According to r²SCAN+rVV10, the (110) surface plane of Na2Ca3Pd8Pb3 (space group #221) has a surface energy per unit area of 0.82 J/m^2.

At the r²SCAN+rVV10 level, the (0001) surface plane of Sr3NiRh (space group #160) shows a surface energy per unit area of 0.36 J/m^2.

According to r2SCAN meta-GGA, the (0001) surface of KBi2Te4 (space group R-3m) has a surface energy per unit area of 0.09 J/m^2.

According to r2SCAN meta-GGA, the (111) surface of PdPt4SnP (space group P4/mmm) (remark: perhaps lowered by a distortion) has a surface energy per unit area of 1.20 J/m^2.